Compound; Symmetry; Theory; Result
Ni2Pt2SnSi; P4mm, #99; r2SCAN meta-GGA; ρ × λ (worst axis) 28.5 ×10⁻¹⁶ Ω m²
Ba2PdSb2; C2/m, #12; r2SCAN+rVV10; ρ × λ (worst axis) 131 ×10⁻¹⁶ Ω m²
Hf3Ti2Rh3; Immm; r2SCAN meta-GGA; ρ × λ (worst axis) 35.5 ×10⁻¹⁶ Ω m²
AgAu2; Immm, #71; r2SCAN meta-GGA; ρ × λ (worst axis) 10.6 ×10⁻¹⁶ Ω m²
Y2CoAgC; P4/mmm, #123; r2SCAN meta-GGA; ρ × λ (worst axis) 22.2 ×10⁻¹⁶ Ω m²
Ga5Al2; C2/c, #15; r2SCAN meta-GGA; ρ × λ (worst axis) 10.6 ×10⁻¹⁶ Ω m²
Ni2In-type dicobalt germanide; -; r2SCAN meta-GGA; ρ × λ (worst axis) 18.3 ×10⁻¹⁶ Ω m²
Hf5O2; C2/c, #15; r2SCAN meta-GGA; ρ × λ (worst axis) 55.5 ×10⁻¹⁶ Ω m²
MnNiZn; Imm2, #44; r2SCAN meta-GGA; "ρ × λ (worst axis) 14.2 ×10⁻¹⁶ Ω m²; degree of transport spin polarisation 78 %"
Ag3Zn2; C2/c, #15; r2SCAN meta-GGA; ρ × λ (worst axis) 11.5 ×10⁻¹⁶ Ω m²
Y5RhPt2; Pbam, #55; r2SCAN meta-GGA; ρ × λ (worst axis) 34.2 ×10⁻¹⁶ Ω m²
Yb2AmTaO6; P21/c, #14; r2SCAN meta-GGA; "ρ × λ (worst axis) 267 ×10⁻¹⁶ Ω m²; degree of transport spin polarisation 100 %"